DFT results

crystal & case & functional & remark & isotropic hyperfine coupling constant a$_{iso}$ for ruthenium-101 [MHz] & ¹⁰¹Ru uniaxial hyperfine parameter (A∥ − A$_{iso}$)/2 [MHz] \\
\hline
monoclinic HfO$_2$ & ruthenium atom occupying a hafnium lattice site (Ru$_{\mathrm{Hf}}$), charge +1, spin 3/2, about C1 symmetry, nucleus: Ru with 6 O at 1.87 to 2.06 Å, part of the defect and with the most spin & r2SCAN on HSE06 geometries & transition-metal guests' couplings missed their lab check; the orbital term is left out, and may be large & 64.4 & -1.98 \\